Calculated properties

Ta3Mo3N4 (P4mm), ε_[110] = -0.5%, uniaxial | SevenNet-0 (machine-learned potential) | elastic strain energy 0.337 meV/atom | uniaxial stress (+ tensile, − compressive) -1.848 GPa